At the DFT-r2SCAN level, Ba$_{4}$LaBi$_{3}$O$_{12}$ in Im$\bar{3}$m, no. 229 shows a mean Bader basin volume V$_{Bader}$ of Ba of 25.1 Å³, a mean Bader basin volume V$_{Bader}$ of La of 16.7 Å³, a mean Bader basin volume V$_{Bader}$ of Bi of 13.7 Å³ and a mean Bader basin volume V$_{Bader}$ of O of 15.2 Å³.
At the DFT-r2SCAN level, Mn$_{5}$B$_{3}$ in I4/mcm, no. 140 shows a mean Bader basin volume V$_{Bader}$ of Mn of 9.4 Å³ and a mean Bader basin volume V$_{Bader}$ of B of 8.6 Å³.
At the DFT-r2SCAN level, Zr$_{4}$InC$_{2}$As in P$\bar{6}$m2, no. 187 shows a mean Bader basin volume V$_{Bader}$ of Zr of 13.8 Å³, a mean Bader basin volume V$_{Bader}$ of In of 30.1 Å³, a mean Bader basin volume V$_{Bader}$ of C of 15.4 Å³ and a mean Bader basin volume V$_{Bader}$ of As of 23.6 Å³.
According to DFT-r2SCAN, Ba2La2ZnW2O12 in R-3 has a mean Bader basin volume V$_{Bader}$ of Ba of 22.0 Å³, a mean Bader basin volume V$_{Bader}$ of La of 17.5 Å³, a mean Bader basin volume V$_{Bader}$ of Zn of 8.7 Å³, a mean Bader basin volume V$_{Bader}$ of W of 8.6 Å³ and a mean Bader basin volume V$_{Bader}$ of O of 12.7 Å³.
At the DFT-r2SCAN level, TiOF$_{2}$ in C222$_{1}$, no. 20 shows a mean Bader basin volume V$_{Bader}$ of Ti of 6.9 Å³, a mean Bader basin volume V$_{Bader}$ of O of 15.2 Å³ and a mean Bader basin volume V$_{Bader}$ of F of 13.8 Å³.
According to r²SCAN+U+rVV10, FeAuBr$_{4}$ in P$\bar{4}$2c, no. 112 has a mean Bader basin volume V$_{Bader}$ of Fe of 12.6 Å³, a mean Bader basin volume V$_{Bader}$ of Au of 27.4 Å³ and a mean Bader basin volume V$_{Bader}$ of Br of 35.5 Å³.
According to r²SCAN+rVV10, Cs$_{2}$TlBr$_{5}$ in Pnma, no. 62 has a mean Bader basin volume V$_{Bader}$ of Cs of 39.1 Å³, a mean Bader basin volume V$_{Bader}$ of Tl of 21.8 Å³ and a mean Bader basin volume V$_{Bader}$ of Br of 39.6 Å³.
According to r²SCAN+rVV10, Ag$_{2}$MgGeSe$_{4}$ in I$\bar{4}$, no. 82 has a mean Bader basin volume V$_{Bader}$ of Ag of 23.6 Å³, a mean Bader basin volume V$_{Bader}$ of Mg of 6.8 Å³, a mean Bader basin volume V$_{Bader}$ of Ge of 15.9 Å³ and a mean Bader basin volume V$_{Bader}$ of Se of 33.4 Å³.
According to DFT-r2SCAN, HfZrNb$_{2}$Ge$_{2}$ in I4mm, no. 107 has a mean Bader basin volume V$_{Bader}$ of Hf of 16.0 Å³, a mean Bader basin volume V$_{Bader}$ of Zr of 15.6 Å³, a mean Bader basin volume V$_{Bader}$ of Nb of 16.5 Å³ and a mean Bader basin volume V$_{Bader}$ of Ge of 22.9 Å³.
At the r²SCAN+rVV10 level, InTiS$_{2}$ in P3m1, no. 156 shows a mean Bader basin volume V$_{Bader}$ of In of 27.2 Å³, a mean Bader basin volume V$_{Bader}$ of Ti of 8.8 Å³ and a mean Bader basin volume V$_{Bader}$ of S of 23.6 Å³.
According to r²SCAN+rVV10, Na$_{2}$BiInSe$_{4}$ in P2/m, no. 10 has a mean Bader basin volume V$_{Bader}$ of Na of 9.7 Å³, a mean Bader basin volume V$_{Bader}$ of Bi of 22.8 Å³, a mean Bader basin volume V$_{Bader}$ of In of 17.1 Å³ and a mean Bader basin volume V$_{Bader}$ of Se of 35.4 Å³.
At the DFT-r2SCAN level, MgRuGe$_{2}$ in Cmcm, no. 63 shows a mean Bader basin volume V$_{Bader}$ of Mg of 5.8 Å³, a mean Bader basin volume V$_{Bader}$ of Ru of 20.3 Å³ and a mean Bader basin volume V$_{Bader}$ of Ge of 18.7 Å³.
At the DFT-r2SCAN level, apatite-type Pb$_{5}$(PO$_{4}$)$_{3}$Br shows a mean Bader basin volume V$_{Bader}$ of Pb of 21.2 Å³, a mean Bader basin volume V$_{Bader}$ of P of 2.9 Å³, a mean Bader basin volume V$_{Bader}$ of O of 15.1 Å³ and a mean Bader basin volume V$_{Bader}$ of Br of 29.7 Å³.
According to r²SCAN+rVV10, Ca$_{6}$YSe$_{8}$ in Fm$\bar{3}$m, no. 225 has a mean Bader basin volume V$_{Bader}$ of Ca of 13.8 Å³, a mean Bader basin volume V$_{Bader}$ of Y of 15.0 Å³ and a mean Bader basin volume V$_{Bader}$ of Se of 38.6 Å³.
At the DFT-r2SCAN level, LaMgGe$_{2}$ in I4$_{1}$/amd, no. 141 shows a mean Bader basin volume V$_{Bader}$ of La of 24.1 Å³, a mean Bader basin volume V$_{Bader}$ of Mg of 9.3 Å³ and a mean Bader basin volume V$_{Bader}$ of Ge of 29.1 Å³.
According to DFT-r2SCAN, Gd$_{2}$Mo$_{2}$C$_{3}$ in C2/m, no. 12 has a mean Bader basin volume V$_{Bader}$ of Gd of 16.7 Å³, a mean Bader basin volume V$_{Bader}$ of Mo of 16.6 Å³ and a mean Bader basin volume V$_{Bader}$ of C of 13.1 Å³.
At the r²SCAN+U level, CuMnAsO$_{6}$ in P$\bar{3}$1c, no. 163 shows a mean Bader basin volume V$_{Bader}$ of Cu of 8.3 Å³, a mean Bader basin volume V$_{Bader}$ of Mn of 6.4 Å³, a mean Bader basin volume V$_{Bader}$ of As of 5.7 Å³ and a mean Bader basin volume V$_{Bader}$ of O of 10.8 Å³.
At the DFT-r2SCAN level, Ba4YMg5 in P4/mmm shows a mean Bader basin volume V$_{Bader}$ of Ba of 35.9 Å³, a mean Bader basin volume V$_{Bader}$ of Y of 27.9 Å³ and a mean Bader basin volume V$_{Bader}$ of Mg of 42.5 Å³.
At the DFT-r2SCAN level, Cu$_{2}$GeTe$_{2}$S in Imm2, no. 44 shows a mean Bader basin volume V$_{Bader}$ of Cu of 15.7 Å³, a mean Bader basin volume V$_{Bader}$ of Ge of 19.2 Å³, a mean Bader basin volume V$_{Bader}$ of Te of 33.7 Å³ and a mean Bader basin volume V$_{Bader}$ of S of 24.4 Å³.
According to DFT-r2SCAN, Ca4IrPt in C2/c has a mean Bader basin volume V$_{Bader}$ of Ca of 17.2 Å³, a mean Bader basin volume V$_{Bader}$ of Ir of 39.5 Å³ and a mean Bader basin volume V$_{Bader}$ of Pt of 51.9 Å³.
According to r²SCAN+U, V$_{4}$O$_{7}$F$_{5}$ in P1, no. 1 has a mean Bader basin volume V$_{Bader}$ of V of 6.6 Å³, a mean Bader basin volume V$_{Bader}$ of O of 14.7 Å³ and a mean Bader basin volume V$_{Bader}$ of F of 13.5 Å³.
At the DFT-r2SCAN level, PbMnPtO$_{6}$ in P$\bar{3}$1c, no. 163 shows a mean Bader basin volume V$_{Bader}$ of Pb of 14.6 Å³, a mean Bader basin volume V$_{Bader}$ of Mn of 6.6 Å³, a mean Bader basin volume V$_{Bader}$ of Pt of 12.1 Å³ and a mean Bader basin volume V$_{Bader}$ of O of 11.6 Å³.
According to r²SCAN+U, RbMo(SO4)2 in P-3, #147 has a mean Bader basin volume V$_{Bader}$ of Rb of 26.6 Å³, a mean Bader basin volume V$_{Bader}$ of Mo of 12.6 Å³, a mean Bader basin volume V$_{Bader}$ of S of 3.5 Å³ and a mean Bader basin volume V$_{Bader}$ of O of 15.8 Å³.
According to DFT-r2SCAN, VAl in Pmma, no. 51 has a mean Bader basin volume V$_{Bader}$ of V of 13.8 Å³ and a mean Bader basin volume V$_{Bader}$ of Al of 14.9 Å³.